First-principles data

Q: What does r2SCAN+rVV10 give for the reaction [C4H9S]* + TaCl5 → Cl* + [C4H9S]TaCl4 at a full inhibitor layer of butanethiol (bound by BuSH → C4H9S* + ½ H2; 6.1 per nm²), less one molecule per cell, on bare W(110) (1.48 nm² cell) (remark: other bonds change too; the reference layer relaxed to a lower form)?
A: The Ta–S distance between the reacting atoms in the transition state is 2.84 Å, the Ta–Cl distance between the reacting atoms in the transition state is 2.44 Å, the Cl–W distance between the reacting atoms in the transition state is 2.50 Å and the S–W distance between the reacting atoms in the transition state is 3.77 Å.